Simulation summary

| compound | functional | remark | energy of substitutional N above the most favourable N configuration there [eV] | energy of the N interstitial relative to the lowest-energy N configuration there [eV] |
|---|---|---|---|---|
| grain boundary diffusion of N along the Σ3(112)[1-10] symmetric tilt boundary of fcc Cu | r²SCAN | this method missed its lab check | 0.52 | 0.00 |